Computed values

Compound & Space group & Theory & Remark & ΔEf [eV/atom] & observed \\
\hline
PbPdPt2O6 & Cmmm & optB88-vdW & - & -0.87 & - \\
TiIr2Ga & P4/mmm & BEEF-vdW & - & -0.68 & - \\
CaO (quicklime) & F-43m & PBEsol & - & -2.82 & CaO (lime, Fm-3m): formation enthalpy -634.92 kJ/mol (298.15 K) \\
K2CaPbO4 & P2/m & r2SCAN & - & -1.87 & - \\
CaPd2P2 & P4/mmm & PBEsol & - & -0.88 & - \\
YAgO2 & P63/mmc & PBEsol & - & -2.35 & - \\
AlNbO4 & F-43m & PBEsol & - & -2.80 & - \\
NaBiTi2O6 (bismuth sodium titanate) & P4mm & HSE06 & - & -2.51 & - \\
ordered Cs0.75K0.25HO & P1 & r2SCAN & - & -1.40 & - \\
BaZn2AlSn & I4mm & PBEsol & - & -0.34 & - \\
CdPbSSe & P-6m2 & HSE06 & - & -0.55 & - \\
ZnLaAg2 & R-3m & PBEsol & - & -0.22 & - \\
MoAl & Pm-3m & HSE06 & - & 0.19 & - \\
Rh2Cu3 & I4/mmm & SOGGA & - & 0.12 & - \\
MnMgC2O6 & R-3 & PBEsol & - & -1.79 & - \\
RuRh2Al3 & P4/mmm & MS1 & - & -1.10 & - \\
ordered TiS0.5Se1.5 & P-1 & rev-vdW-DF2 & - & -1.25 & - \\
Zr2Ta3Ir & R-3m & HSE06 & doubtful: it includes the strain energy of another functional's geometry & -0.48 & - \\
La2SnSe4 & C2/m & r2SCAN+D3(BJ)-ATM & doubtful: it includes the strain energy of another functional's geometry & -1.69 & - \\
ZrRh2Li & P4/mmm & RPA@r2SCAN & - & -0.57 & - \\
ordered Zr0.5Ti0.5S2 & Imma & r2SCAN & - & -1.64 & - \\
CaCdCu4O6 & Pmm2 & HSE06 & - & -0.94 & - \\
HgZn2S3 & P63mc & PET-OMat-S+D3(BJ) (machine-learned potential) & - & -0.61 & - \\
Mn2GeSiAs4 & I-4 & PBEsol & not the ground state & 0.13 & - \\